DFT results

trigonal ordered Sn0.5Si0.5O2 (P321, trigonal) by PBE → volume 20 Å³/atom
tetragonal Co2Sb (P4/nmm, tetragonal), neutral V_Sb defect, 24-atom supercell by PBEsol → density of states within about 0.4 eV of the Fermi level 1.389 states/eV per atom, spin polarisation near the Fermi level -52.56 %, largest spin moment on one atom 1.328 μB
tetragonal germanium(IV) sulfide (I-42d, tetragonal), (110) surface, t_film = 7.9 Å by HSE06 → ionization potential 7.4 eV
PbSnS2, sheet by PBE → electron affinity 3.2 eV
rhombohedral ScInZr2N4 (R3m, rhombohedral), neutral V_Zr defect (site 2 of 2), 32-site supercell, all Δμ = 0 relative to the elemental phases by r2SCAN → formation energy 3.2 eV
rhombohedral Sn2CGe (R3m, rhombohedral) by RPBE → density of states within about 0.4 eV of the Fermi level 0.190 states/eV per atom
TiGeSi (Imm2), (010) surface, 8.7 Å film by PBE → density of states within about 0.2 eV of the Fermi level 0.445 states/eV per atom
wurtzite mercuric sulfide, (11-20) surface, t_film = 6.2 Å by PET-MAD-S 1.6 (machine-learned potential) (remark: doubtful: the cells may differ in a second way, such as a distortion that only some of them made, so their differences needn't come from the stated change) → surface energy 0.1 J/m2
tetragonal ordered W0.6Mo0.4 (I4/mmm, tetragonal), (110) surface, t_film = 8.9 Å by r2SCAN → work function 4.8 eV
monoclinic CuClBr (Cm, monoclinic), sheet, 1-layer-thick film by PBE+D3(BJ) → mean distance to the nearest neighbour 2.329 Å, height between the outermost atoms 2.902 Å, lattice constant a 3.351 Å, lattice constant b 7.104 Å
cubic K3Pb (Pm-3m, cubic) by MACE-MPA-0 (machine-learned potential) → energy of mixing from K and Pb in the Fm-3m structure -14.64 meV/atom
FeB-type YNi, (010) surface, t_film = 8.1 Å by PBEsol → surface energy 1.4 J/m2